DFT results

[r2SCAN+rVV10] AcSb2Te6Tl3 (space group C2/m): Te 5p-band center vs. VBM (occupied states) = -2.04 eV